PET-OMat-S (machine-learned potential) predicts that NaCs3S2 (P-4m2) has a volume of 41.7 A^3/atom.
DFT (PBEsol) predicts that CuWBa2O6 (I4/mmm) has a net spin moment of 0.09 μB/atom.